When neutral V_Au (site 3 of 4) in Ag2Au9Pd (P4/mmm) (24-atom cell, from the pure elements) is calculated with LDA (remark: doubtful: it includes the strain energy of another functional's geometry), the formation enthalpy is 1.5 eV.